First-principles data

DFT-PBEsol run on ordered Cd₀.₇₅Hg₀.₂₅S₀.₂₅Te₀.₇₅ in R3m, no. 160 (remark: doubtful) finished: lattice thermal conductivity along the c axis at 300 K = 1.205 W/(m K)
DFT-PBEsol run on CuAu-I Ga₀.₅Al₀.₅As, at 4 GPa (remark: doubtful: two programs disagree under PBEsol) finished: lattice thermal conductivity along the c axis at 300 K = 37.15 W/(m K) [lab value: Ga0.5Al0.5As (alloy, F-43m) at ambient pressure: thermal conductivity = 11 W/(m K) (alloy)]
DFT-PBEsol run on Cd₃SSe₂ in I4̄m2, no. 119 (remark: doubtful) finished: lattice thermal conductivity along the c axis at 300 K = 6.783 W/(m K)
DFT-PBEsol run on Ca₃BSbO₃ in P6₃/mmc, no. 194 (remark: doubtful) finished: lattice thermal conductivity along the c axis at 300 K = 2.839 W/(m K)
DFT (r2SCAN) run on CdCN₂ in R3̄m, no. 166 (remark: doubtful) finished: lattice thermal conductivity along the c axis at 300 K = 9.224 W/(m K)
DFT (r2SCAN) run on Mg₃CdZn₂O₆ in P3m1, no. 156 (remark: doubtful: two programs disagree under PBEsol) finished: lattice thermal conductivity along the c axis at 300 K = 3.907 W/(m K)
DFT (r2SCAN) run on GeSi₅ in I4̄m2, no. 119, at 2 GPa (remark: doubtful: two programs disagree under PBEsol) finished: lattice thermal conductivity along the c axis at 300 K = 59.59 W/(m K)
DFT (r2SCAN) run on hexagonal LiO in P63/mmc, -0.5% uniaxial strain along [11-20] (remark: doubtful) finished: lattice thermal conductivity along the c axis at 300 K = 6.004 W/(m K)
DFT (r2SCAN) run on ordered Cd₀.₅Zn₀.₅Ga₂O₄ in R3m, no. 160 (remark: doubtful) finished: lattice thermal conductivity along the c axis at 300 K = 5.480 W/(m K)
r2SCAN+D3(BJ) run on PdO₂ in P6₃mc, no. 186, (0001) plane strained biaxially by +1.5% (remark: doubtful: two programs disagree under rev-vdW-DF2) finished: lattice thermal conductivity along the c axis at 300 K = 4.590 W/(m K)
DFT-PBEsol run on CsScO₂ in P4/nmm, no. 129 (remark: doubtful: two programs disagree under PBEsol) finished: lattice thermal conductivity along the c axis at 300 K = 1.556 W/(m K)
DFT (r2SCAN) run on ordered Mg₀.₂Cd₀.₈Se in R3m, no. 160 (remark: doubtful: two programs disagree under PBEsol) finished: lattice thermal conductivity along the c axis at 300 K = 5.188 W/(m K)
DFT-PBEsol run on In4AlSb5 in R3m (remark: doubtful: two programs disagree under PBEsol) finished: lattice thermal conductivity along the c axis at 300 K = 7.368 W/(m K)
DFT (r2SCAN) run on ordered Cd₀.₂₅Hg₀.₂₅Zn₀.₅Te in R3m, no. 160 (remark: doubtful) finished: lattice thermal conductivity along the c axis at 300 K = 1.079 W/(m K)
rev-vdW-DF2 run on Te₂As₂S in R3̄m, no. 166, at 2 GPa (remark: doubtful) finished: lattice thermal conductivity along the c axis at 300 K = 1.207 W/(m K)
DFT (r2SCAN) run on In₂Ga₂Al₃N₇ in R3m, no. 160 (remark: doubtful) finished: lattice thermal conductivity along the c axis at 300 K = 28.70 W/(m K)
DFT (r2SCAN) run on SnSi7 in P3m1 (remark: doubtful) finished: lattice thermal conductivity along the c axis at 300 K = 20.40 W/(m K)
DFT (r2SCAN) run on Cd5HgS4Se2 in P3m1 (remark: doubtful) finished: lattice thermal conductivity along the c axis at 300 K = 1.955 W/(m K)
DFT (r2SCAN) run on Al₆P₄AsSb in P3m1, no. 156 (remark: doubtful) finished: lattice thermal conductivity along the c axis at 300 K = 11.76 W/(m K)
DFT-PBEsol run on ordered Ga₀.₂Al₀.₈N in I4̄, no. 82 (remark: doubtful) finished: lattice thermal conductivity along the c axis at 300 K = 88.16 W/(m K)
DFT-PBEsol run on In3AlAs2Sb2 in P3m1 (remark: doubtful) finished: lattice thermal conductivity along the c axis at 300 K = 4.621 W/(m K)
DFT-PBEsol run on Sr3BN3 in P4/mmm (remark: doubtful) finished: lattice thermal conductivity along the c axis at 300 K = 3.115 W/(m K)
DFT-PBEsol run on ordered In₀.₂₅Al₀.₇₅Sb in R3m, no. 160 (remark: doubtful) finished: lattice thermal conductivity along the c axis at 300 K = 9.037 W/(m K)
DFT (r2SCAN) run on ordered Ge₀.₂Si₀.₈C in P3m1, no. 156 (remark: doubtful) finished: lattice thermal conductivity along the c axis at 300 K = 118.1 W/(m K)
DFT (r2SCAN) run on ordered Hg₀.₂₅Zn₀.₇₅Se in P3m1, no. 156 (remark: doubtful) finished: lattice thermal conductivity along the c axis at 300 K = 1.089 W/(m K)
DFT-PBEsol run on ordered Cd₀.₅Hg₀.₅S in P4̄m2, no. 115 finished: lattice thermal conductivity along the c axis at 300 K = 1.742 W/(m K)
rev-vdW-DF2 run on PtO2 in P63mc, -2% biaxial strain in the (0001) plane (remark: doubtful) finished: lattice thermal conductivity along the c axis at 300 K = 2.801 W/(m K)
r2SCAN+D3(BJ) run on ZnTe in R-3m (remark: doubtful: two programs disagree under rev-vdW-DF2) finished: lattice thermal conductivity along the c axis at 300 K = 1.136 W/(m K) [lab value: ZnTe (cubic, F-43m): thermal conductivity = 0.18 W/(cm K), or 18 W/(m K) (300 K)]
DFT-PBEsol run on Ti2Si3C5 in R3m (remark: doubtful) finished: lattice thermal conductivity along the c axis at 300 K = 27.45 W/(m K)
DFT-PBEsol run on BeZnSeTe in R3m, no. 160 (remark: doubtful) finished: lattice thermal conductivity along the c axis at 300 K = 17.67 W/(m K)
DFT-PBEsol run on ordered InAs₀.₇₅Sb₀.₂₅ in P3m1, no. 156 (remark: doubtful; metallic, and in good metals electrons carry most of the heat; the lattice part leaves out scattering by electrons, so may be too high) finished: lattice thermal conductivity along the c axis at 300 K = 8.327 W/(m K)
DFT-PBEsol run on ordered CdS₀.₆Se₀.₄ in R3m, no. 160 (remark: doubtful) finished: lattice thermal conductivity along the c axis at 300 K = 5.245 W/(m K)